Simulation summary

| Formula | Symmetry | Functional | Result | measured |
|---|---|---|---|---|
| monoclinic BaPbP2S6 | Pc | r²SCAN+rVV10 | density 4.05 g/cm³; energy above competing phases 7 meV/atom; cohesive energy 4.06 eV/atom | - |
| triclinic nickel manganese vanadium oxide Ni2Mn3V3O12 | P1 | r²SCAN+rVV10 | density 5.32 g/cm³; energy above competing phases 19 meV/atom; cohesive energy 5.65 eV/atom; states at Fermi level 0.13 per eV per atom | - |
| Ba2CrOsO6 | Fm-3m | r²SCAN+U | density 8.00 g/cm³; energy above competing phases 17 meV/atom | - |
| tetragonal beryllium fluoride | I-4m2 | GGA-PBE | density 1.37 g/cm³; energy above competing phases 12 meV/atom; cohesive energy 5.26 eV/atom | BeF2 (amorphous): density 1.98 g/cm³; BeF2 (phase not stated): cohesive energy 5.13 eV per atom (heats of formation) |
| Pt2Ge | Fm-3m | GGA-PBE | density 15.08 g/cm³; energy above competing phases 33 meV/atom; cohesive energy 5.30 eV/atom; states at Fermi level 0.77 per eV per atom | - |
| monoclinic NdSBr | P21/c | r²SCAN | density 4.96 g/cm³; energy above competing phases -16 meV/atom | density 5.1 g/cm³ (monoclinic, X-ray density) |
| triclinic FeThI5Br | P-1 | r²SCAN+U+rVV10 | density 4.94 g/cm³; energy above competing phases 77 meV/atom | - |
| monoclinic Mn3Fe2O2F8 | P21 | r²SCAN+U | density 4.15 g/cm³; energy above competing phases 24 meV/atom | - |
| monoclinic Y2SbS3I3 | P21/m | r²SCAN+D4 | density 4.14 g/cm³; energy above competing phases 37 meV/atom | - |
| Lu6Co6Ni16Al | P3m1 | r²SCAN | density 9.74 g/cm³; energy above competing phases 112 meV/atom; cohesive energy 4.81 eV/atom; states at Fermi level 0.73 per eV per atom | - |
| Y2Fe3Co | P63/mmc | GGA-PBE | density 6.93 g/cm³; energy above competing phases 13 meV/atom; cohesive energy 4.79 eV/atom; states at Fermi level 0.82 per eV per atom | - |
| monoclinic strontium tin iodide Sr4SnI4 | C2/m | r²SCAN | density 4.11 g/cm³; energy above competing phases -13 meV/atom; cohesive energy 3.29 eV/atom | - |